Computed values

Crystal & Symmetry & Case & Functional & Remark & Result \\
\hline
Br₆HfV & P-31m, #162 & neutral hafnium self-interstitial, vs. pure elements, 24 atoms/cell & LDA & doubtful: it includes the strain energy of another functional's geometry & formation energy 1.39 eV \\
Bi₂CaO₆Sn & R3, #146 & nitrogen atom occupying an oxygen lattice site (4-fold site), substituted fraction x = 1/18 & PBEsol & - & cell spin magnetic moment 1 μB; maximum site-projected spin moment 0.363 μB \\